First-principles data

compound	space group	case	theory	remark	result
cluster of 5 Co atoms on Si(111) with each top Si atom bonded to one CH3	-	-	r2SCAN+rVV10	this method missed its lab check; reactions weren't searched for, so a lower one may exist	energy of the configuration with broken surface bonds relative to the lowest-energy intact one 2.98 eV
F⁻ attack on a SiH2(GeH3)-GeH3 cluster representing SiGe with Si–Ge bond rupture in aqueous medium	-	4 further explicit waters, etchant at 1 mol/L, associative path	ωB97M-V/SMD//B3LYP-D4	this method missed its lab check; the change with temperature is unreliable; ωB97M-V's barriers for Ge and SiGe are far above those from measured etch rates	free energy of activation ΔG_act (80 °C, max. rise from reactants or any prior minimum) 88.0 kJ mol⁻¹; log10 k (Eyring, per bond, k in s⁻¹, 80 °C, 1 M etchant) -0.1
α-cristobalite SiO2(101) with a single-silanol surface concentration of 4.9 × 10¹⁴ cm⁻²	-	reaction O-La(C5H5)2* + H2O → O-La(C5H5)(OH)* + CpH (co-reactant's ligand exchange; following O-H* + LaCp3 → O-La(C5H5)2* + CpH; the grafted La is bonded to two O and two OH of the surface), 1.63 nm² cell	HSE06-D3(BJ)//r2SCAN+rVV10	-	calculated electronic gap of the thin slab model with its surface states prior to the reaction step 4.66 eV; highest occupied level of the slab relative to the vacuum level before the reaction -6.08 eV; energy of the slab's lowest unoccupied state relative to the vacuum level before reaction -1.42 eV; calculated electronic gap of the thin slab model with its surface states in the TS structure 4.74 eV; calculated HOMO–LUMO gap of the thin slab after reaction (including surface states, any gaseous by-product removed) 4.90 eV; highest occupied orbital energy E_HOMO of the reacted slab (vacuum level at zero, any gaseous product desorbed) -6.17 eV
β-Ga2O3	C2/m	Fe on Ga's site next to Mg on Ga's site, charge -1, spin 5/2, on the Ga site with 6 O at a mean 2.00 Å and the Ga site with 6 O at a mean 2.00 Å, about C1 symmetry, nucleus: O with 2 Ga at 1.83 to 1.84 Å and 1 Fe at 1.98 Å, 1.98 Å from the atom with the most spin	r2SCAN on HSE06 geometries	-	¹⁷O C_Q 5.68 MHz; spin density integrated over the atom's Voronoi cell 0.114 electrons
one F atom on free-standing graphene with a six-atom hole (one ring) whose 6 rim atoms each carry one F	-	at the transition state for passing through	rev-vdW-DF2 on r2SCAN+rVV10 geometries	changing places with one of the sheet's atoms may be far easier; changing places with one of the sheet's atoms is probably far easier; the spin state depends on the k-mesh	total magnetic moment 0.81 Bohr magnetons
SiH3SiH2SiH2 on NiSi(111) with mixed Ni/Si termination and an iPr-amd precoverage of 1.3 per nm²	-	1.54 nm² cell, iPr-amd: N,N'-diisopropylacetamidinate	rev-vdW-DF2	this method missed its lab check on clean surfaces	E_f (vs. SiH4(g), H2(g)) -0.97 eV
amorphous 1:2:1 indium-gallium-zinc oxide	-	Ga atom (bonded to 4 O; 3.82 Å from the defect) at an O vacancy (charge +2; the missing O was bonded to 2 In and 1 Ga; nearest metals Ga at 2.4 Å, In at 2.4 Å, In at 2.4 Å, Zn at 3.0 Å and In at 3.6 Å)	r2SCAN	not checked against measurements; a learned potential made the glass; without the cell's charged background, about 0.2 eV higher per unit of positive charge; with the core hole its sign may differ	initial-state gallium 1s core-electron binding energy minus its mean value in the film without defects 0.25 eV; initial-state Ga 1s core-level binding energy shift relative to the same atom in the defect-free structure 0.19 eV
monoclinic HfO2	P21/c	interstitial Fe, net spin 3 μB at charge +1 and 2 μB at charge 0	DD-r2SCAN	from an extrapolated curve; such values missed their lab check	Franck–Condon relaxation energy in charge state 0 after a vertical transition from charge state +1 1.31 eV